Computed values

HfPtSSe3 in Pm, 2D form, 1 layer by HSEsol -> theoretical bandgap 1.2 eV
GeAsSe in Pnna, 2D form, 2 layers by PBEsol+D3(BJ) -> conduction band minimum below the vacuum level 3.7 eV
3R-tungsten disulfide, 2D form, 3 layers by PBE+D3(BJ) -> cleavage energy 0.6 J m-2
In2AlGaAs3Sb in Pmm2, Pb substituting for In, 1 in 8 by PET-OMAD-S (machine-learned potential) -> energy of substitution 1.0 eV
(100)-oriented Co2NiSi6 surface in I4/mmm, 7.6 Å film by PBE -> mean nearest-neighbour distance 2.314 Å, slab thickness between the outermost nuclei 6.039 Å, shortest interatomic distance 2.266 Å
ordered Sn0.5Ge0.5S0.5Se0.5 in R3m by optB86b-vdW -> theoretical largest energy gap near the Fermi level 0.374 eV, theoretical gap between the highest occupied and lowest unoccupied levels 0.374 eV
MoReS4 in C2/m, 2D form, 1 layer by PBE+D3(BJ) -> D(E) averaged from about 0.2 eV below to about 0.2 eV above E_F 0.510 states/eV per atom
TaVN2 in P-6 by PBEsol -> volume per atom 10 Å3/atom
TaC (tantalum carbide) in P63mc, neutral Ta vacancy (site 1 of 3), 36-atom cell by PBEsol -> avg. 1NN radial relaxation around the defect (+ outward, − inward) 0.127 Å, maximum change in position of a host atom 0.145 Å
ordered Ge0.25Si0.75 in R3m, neutral Si antisite on the Ge site, 28-atom cell by PBE -> avg. 1NN radial relaxation around the defect (+ outward, − inward) -0.044 Å, maximum change in position of a host atom 0.044 Å
ZrTiSi2 in Pmc21, (010) surface, 10.4 Å film by PBEsol -> D(E) averaged from about 0.2 eV below to about 0.2 eV above E_F 0.747 states/eV per atom
(110)-oriented Co2PtAl surface in Pmmm, 4.3 Å film by PBEsol -> mean nearest-neighbour distance 2.461 Å, slab thickness between the outermost nuclei 2.532 Å, shortest interatomic distance 2.364 Å